Simulation summary

According to r²SCAN, the (C$_{N}$ + Mg$_{Si}$) complex in β-silicon nitride (space group P6$_3$/m) (most favourable atomic arrangement for each defect charge) (remark: the pair may not be bound; its two charges lie on unlike sites or axes; not checked against measurements) has a transition level ε(-/2-) measured from the VBM of 1.88 eV, a dε(-1/-2)/dP, referenced to the VBM of 23 meV/GPa and a pressure coefficient of the energy separation from the (-1/-2) level up to the CBM of -8 meV/GPa.

According to HSE, the (P$_{Si}$ + V$_{Si}$) complex in quartz (silica) (space group P3$_2$21) (N↑ − N↓ equivalent to 1 μB at q = -2 and 0 μB at q = -3, higher-lying local minimum at q = -2) (remark: one charge is never the lowest (negative U); an unsure charge correction) has a transition level ε(2-/3-) measured from the VBM of 4.67 eV and a transition level ε(2-/3-) measured down from the CBM of 3.15 eV.

At the r²SCAN+rVV10 with HSE06 band edges level, N$_{S}$ in stibnite antimony sulfide (space group Pnma) (Wyckoff position 4c, coordinated by 3 Sb at an average distance of 2.75 Å) (remark: a charge may not be stable; this method missed its lab check) shows a transition level ε(4+/-) measured from the VBM of 0.50 eV and a transition level ε(4+/-) measured down from the CBM of 1.33 eV.

According to DD-RSH-CAM, Pd$_{Mg}$ in ordered Mg$_{0.5}$Zn$_{0.5}$O (space group Pmc2$_1$) (ordered phase of the alloy) (remark: less sure for a partly filled d or f shell; a charge may not be stable; the host's gap may be too wide) has a transition level ε(3+/2+) measured from the VBM of 1.01 eV, a transition level ε(3+/2+) measured down from the CBM of 4.73 eV, a transition level ε(2+/+) measured from the VBM of 1.07 eV and a transition level ε(2+/+) measured down from the CBM of 4.66 eV.

According to HSE, the (Mg$_{Hf}$ + H$_{i}$) complex in ordered Hf$_{0.5}$Zr$_{0.5}$O$_2$ (space group Pc) (N↑ − N↓ equivalent to 1 μB at q = +2 and 0 μB at q = +1, higher-lying local minimum at q = +1) (remark: the host itself traps this carrier about as well) has a transition level ε(2+/+) measured from the VBM of 0.56 eV and a transition level ε(2+/+) measured down from the CBM of 5.06 eV.

According to HSE, the (V$_{C}$ + H$_{i}$) complex in 4H-silicon carbide (quasi-cubic (k) C site, total magnetic moment 1 μB for q = +2 and 0 μB for q = +1, metastable configuration for q = +2) (remark: one charge is never the lowest (negative U)) has a transition level ε(2+/+) measured from the VBM of 0.67 eV and a transition level ε(2+/+) measured down from the CBM of 2.47 eV.

According to DD-r²SCAN, Sn on Ga's site next to Zn on Ga's site in β-Ga2O3 (space group C2/m) (in its lowest form at each charge) (remark: its two charges lie on unlike sites or axes; not checked against measurements) has a transition level ε(+/0) measured from the VBM of 1.31 eV, a dε(+1/0)/dP, referenced to the VBM of -1 meV/GPa and a pressure coefficient of the energy separation from the (+1/0) level up to the CBM of 46 meV/GPa.

According to PBEsol on r²SCAN geometries, an extra Ag atom in amorphous Zn2SiO4 (mean over cells' lowest sites) (remark: not checked against measurements; a learned potential made the glass; inside a band) has a transition level ε(2+/+) measured from the VBM of -0.18 eV.

At the HSE level, Nb$_{Li}$ in ferroelectric lithium tantalate (remark: less sure for a partly filled d or f shell; a charge may not be stable; the host's gap is unsure) shows a transition level ε(3+/2+) measured from the VBM of 4.27 eV, a transition level ε(3+/2+) measured down from the CBM of 1.15 eV, a transition level ε(2+/+) measured from the VBM of 4.43 eV, a transition level ε(2+/+) measured down from the CBM of 0.99 eV, a transition level ε(+/0) measured from the VBM of 4.59 eV and a transition level ε(+/0) measured down from the CBM of 0.84 eV.

At the r²SCAN level, Pt on Ti's site in rutile TiO2 (space group P42/mnm) (net spin 1 μB at charge +1 and 0 μB at charge 0) (remark: depends on the cell's size; this method missed its lab check) shows a transition level ε(+/0) measured from the VBM of 0.22 eV and a transition level ε(+/0) measured down from the CBM of 2.00 eV.

According to r²SCAN+rVV10, As_Ga point defect in suspended monolayer GaSe (remark: such values missed their lab check) has a transition level ε(2+/+) measured from the VBM of -0.19 eV, a transition level ε(2+/+) measured down from the CBM of 2.78 eV, a Fermi-level position of the +2/+1 charge-state transition, with the vacuum level as zero of -6.27 eV, a transition level ε(+/0) measured from the VBM of 0.47 eV, a transition level ε(+/0) measured down from the CBM of 2.12 eV and a Fermi-level position of the +1/0 charge-state transition, with the vacuum level as zero of -5.62 eV.

At the r²SCAN level, Zr$_{C}$ in cubic diamond (carbon) (most favourable atomic arrangement for each defect charge) shows a transition level ε(+/0) measured from the VBM of 0.11 eV, a dε(+1/0)/dP, referenced to the VBM of 1 meV/GPa and a pressure coefficient of the energy separation from the (+1/0) level up to the CBM of 5 meV/GPa.

At the HSE level, Gd$_{Mo}$ in 2H-molybdenum ditelluride (remark: a charge may not be stable; not checked against measurements; 4f levels left out) shows a transition level ε(2-/3-) measured from the VBM of 1.12 eV and a transition level ε(2-/3-) measured down from the CBM of 0.08 eV.

According to HSE, Mn$_{Zr}$ in antiferroelectric PZO (remark: less sure for a partly filled d or f shell; the host's gap is unsure; this method missed its lab check) has a transition level ε(0/-) measured from the VBM of 1.19 eV, a transition level ε(0/-) measured down from the CBM of 2.74 eV, a transition level ε(-/2-) measured from the VBM of 1.97 eV and a transition level ε(-/2-) measured down from the CBM of 1.96 eV.

At the HSE level, C on Al's site next to Cl on O's site in alpha-Al2O3 (space group R-3c) (in its lowest form at each charge) (remark: not checked against measurements) shows a transition level ε(2+/+) measured from the VBM of 4.11 eV, a dε(+2/+1)/dP, referenced to the VBM of -26 meV/GPa and a pressure coefficient of the energy separation from the (+2/+1) level up to the CBM of 77 meV/GPa.

At the DD-PBE0 on r²SCAN geometries level, an interstitial Pt impurity in hydrogenated silicon nitride dielectric (amorphous SiN:H, [H] = 20 at.%) (average of the lowest-energy sites of the cells) (remark: not checked against measurements; the glass is a bond-switching model; charge or spin leaves the guest in some cells; this method may prefer other sites) shows a transition level ε(2+/0) measured from the VBM of 1.57 eV.

According to HSE, the (Ta$_{Hf}$ + H$_{i}$) complex in baddeleyite-type hafnia (total magnetization (μB): 0 for q = 0, 1 for q = -1) has a transition level ε(0/-) measured from the VBM of 5.00 eV and a transition level ε(0/-) measured down from the CBM of 0.72 eV.

As measured, Si (Fd-3m) has a defect level above the valence band of 0.55 eV (for Cd, double acceptor, singly charged level) and a defect level below the conduction band of 0.45 eV (for Cd, double acceptor, substitutional). At the HSE level, Cd on Si's site in diamond cubic Si (space group Fd-3m) (net spin 1 μB at charge -1 and 0 μB at charge -2) shows a transition level ε(-/2-) measured from the VBM of 0.81 eV and a transition level ε(-/2-) measured down from the CBM of 0.33 eV.

At the G₀W₀@r²SCAN + r²SCAN relaxation energies level, Ni on Nb's site in ferroelectric LiNbO3 (space group R3c) (remark: less sure for a partly filled d or f shell; a charge may not be stable; the host's gap is unsure; not converged with the cell's size; not checked against measurements) shows a transition level ε(-/2-) measured from the VBM of 2.34 eV.

According to PBEsol on r²SCAN geometries, an extra Rh atom in silicon-rich hydrogenated amorphous silicon nitride (SiN:H) with 13% H (mean over cells' lowest sites) (remark: not checked against measurements; the glass is a bond-switching model) has a transition level ε(+/-) measured from the VBM of 0.84 eV.

According to DD-r²SCAN, H$_{i}$ in cubic boron arsenide (space group F$\bar{4}$3m) (N↑ − N↓ equivalent to 1 μB at q = 0 and 0 μB at q = -1, higher-lying local minimum at q = 0) has a transition level ε(0/-) measured from the VBM of 0.67 eV and a transition level ε(0/-) measured down from the CBM of 1.21 eV.

According to DD-RSH-CAM, Au$_{i}$ in quartz-type germania (remark: a lower state may be missing; spin-orbit coupling matters here, and is left out; less sure for a partly filled d or f shell; the carriers may be the host's own; a charge may not be stable; the host's gap may be too wide; this method missed its lab check) has a transition level ε(4+/3+) measured from the VBM of 0.96 eV, a transition level ε(4+/3+) measured down from the CBM of 7.42 eV, a transition level ε(3+/2+) measured from the VBM of 1.81 eV and a transition level ε(3+/2+) measured down from the CBM of 6.56 eV.

According to HISS, N on O's site in rhombohedral LaAlO3 (space group R-3c) (net spin 1 μB at charge +4 and 0 μB at charge +3) (remark: it has rearranged away from the named sites; this method missed its lab check) has a transition level ε(4+/3+) measured from the VBM of 0.96 eV and a transition level ε(4+/3+) measured down from the CBM of 5.20 eV.

At the DD-RSH-CAM level, interstitial Cl in Mg3CdTe4 (space group P-43m) (an ordered alloy) (remark: a lower state may be missing; spin-orbit coupling matters here, and is left out; the guest may have taken a host atom's site; this method missed its lab check) shows a transition level ε(+/-) measured from the VBM of 1.18 eV and a transition level ε(+/-) measured down from the CBM of 2.17 eV.